Computed values

1T-hafnium(IV) sulfide, strained +1.5% in shear between [1-100] and [0001]
functional: LDA
total energy per atom referenced to zero strain: 0.178 meV per atom
shear stress τ: 0.183 GPa

W4Mo3N7 (space group P-6m2), -1.2% biaxial strain in the (11-20) plane
functional: GGA-PBE
calculated energy gap: 0.00 eV

β-Si3N4 (space group P63/m), -0.75% biaxial strain in the (10-10) plane
functional: WC
CBM effective mass: 0.50 m_e
experimental value: Si3N4 (amorphous): electron mass = 0.5 m_e (film, approximate value)

InAlN2 (space group P3m1), -4.5% uniaxial strain along [0001]
functional: GGA-PBEsol
remark: doubtful
average high-frequency dielectric constant: 6.053

cubic pyrochlore lead pyrotantalate, P = 6 GPa
functional: GGA-PBE
remark: doubtful
hole effective mass mh* harmonically averaged over directions: 2.019 m_e

Sr₂CuWSe₆ (space group Fm-3m)
functional: RPBE
DOS within ~0.2 eV of EF: 0.656 states/eV per atom

ZrHfO₄ (space group R-3m), lattice fixed to that of ZrTiO₄
functional: GGA-PBEsol
elastic modulus C44: 194.7 GPa
Poisson's ratio νH in the Hill approximation: 0.335
longitudinal sound velocity vl (polycrystalline): 7.595 km s⁻¹
polycrystalline shear wave velocity: 3.788 km s⁻¹
Debye temperature from elastic constants: 588.3 K

AlCu (space group P4/mmm), (001) biaxial strain, ε = +0.75%
functional: MACE-MPA-0 (machine-learned potential)
remark: without LO-TO splitting
highest-frequency Γ mode without LO–TO splitting: 241 cm^-1

PbO, sheet
functional: GGA-PBEsol
lowest zone-center optical phonon frequency (negative if imaginary): 53.07 cm^-1

CoCuAl₂ (space group P4/mmm), P = 2.5 GPa
functional: GGA-PBEsol
unit-cell parameter a: 2.830 Å
lattice constant c: 5.931 Å
density: 6.170 g/cm3
mean nearest-neighbour (NN) spacing: 2.465 Å
distance from aluminum to the closest atom in its first coordination shell: 2.439 Å
maximum distance from Al to its first-shell neighbors: 2.830 Å

TaCuAl (space group Amm2), P = 6 GPa
functional: r²SCAN
maximum distance from Ta to its first-shell neighbors: 3.058 Å
ΔV/V0: -3.025 %

Hg3SSeTe (space group Imm2)
functional: PET-OMAD-S (machine-learned potential)
Voigt–Reuss–Hill shear modulus: 11.42 GPa
Young's modulus E in the Hill approximation: 31.77 GPa
Poisson's ratio νH in the Hill approximation: 0.391
longitudinal sound velocity vl (polycrystalline): 2.840 km s⁻¹
polycrystalline shear wave velocity: 1.203 km s⁻¹
Debye temperature from elastic constants: 131.1 K

TiMo₂ReTe₈ (space group P-6m2)
functional: LDA
DOS within ~0.4 eV of EF: 0.434 states/eV per atom

rock-salt CdS (space group Fm-3m)
functional: CHGNet 0.3.0 (machine-learned potential)
Voigt–Reuss–Hill shear modulus: 15.88 GPa
Young's modulus E in the Hill approximation: 44.52 GPa
elastic modulus C11: 102.0 GPa
elastic modulus C12: 61.87 GPa
elastic modulus C44: 13.57 GPa
Poisson's ratio νH in the Hill approximation: 0.401
experimental value: CdS (P63mc): shear modulus = 15 GPa, Young's modulus = 45 GPa; CdS (hexagonal, P63mc): Poisson's ratio = 0.38 (polycrystal, 293 K)

Li2CaGeO4 (space group I-42m), -0.5% biaxial strain in the (001) plane
functional: GW (G0W0@PBE)
calculated energy gap: 6.74 eV

monoclinic caustic soda, (010) biaxial strain, ε = +1.5%
functional: r²SCAN
calculated minimum direct energy gap: 3.555 eV

CsYMn₂O₆ (space group P-6m2)
functional: GGA-PBE
DOS within ~0.2 eV of EF: 0.128 states/eV per atom
spin polarisation near the Fermi level: 18.73 %
maximum local spin moment: 2.666 μB

In3GaBi4 (space group Cm), on the lattice of In3GaSb4
functional: GGA-PBE
remark: doubtful
DOS within ~0.2 eV of EF: 0.075 states/eV per atom

La₂NiSiO₆ (space group P4/mmm), P = 6 GPa
functional: rev-vdW-DF2
DOS within ~0.2 eV of EF: 0.158 states/eV per atom
spin polarisation near the Fermi level: -58.60 %
maximum local spin moment: 0.441 μB

LaVN2 (space group P4/mmm)
functional: PET-OMat-S (machine-learned potential)
remark: not the ground state
Voigt–Reuss–Hill shear modulus: 71.45 GPa
Young's modulus E in the Hill approximation: 184.2 GPa
elastic modulus C11: 205.5 GPa
elastic modulus C12: 101.9 GPa
elastic modulus C13: 106.8 GPa
elastic modulus C33: 281.7 GPa

Cu₂InAlS₄ (space group I-4)
functional: GGA-PBE
unit-cell parameter a: 5.454 Å
lattice constant c: 10.90 Å
density: 4.069 g/cm3
mean nearest-neighbour (NN) spacing: 2.327 Å
distance from copper to the closest atom in its first coordination shell: 2.323 Å
maximum distance from Cu to its first-shell neighbors: 2.341 Å

TaNbMo₂ (space group P2/m), uniaxial strain ε = +3.6% along [100]
functional: GGA-PBEsol
unit-cell parameter a: 2.902 Å
lattice constant b: 4.407 Å
lattice constant c: 5.239 Å
density: 11.73 g/cm3
mean nearest-neighbour (NN) spacing: 2.725 Å
distance from tantalum to the closest atom in its first coordination shell: 2.729 Å

Al₄Ga₃As₇ (space group R3m), R3m ordering, 43% unlike pairs
functional: GGA-PBE
atomic volume: 23.6 Å³/atom

Li₅TaS₅ (space group C2/m)
functional: GGA-PBEsol
remark: doubtful: it includes the strain energy of another functional's geometry
formation energy: -1.19 eV atom⁻¹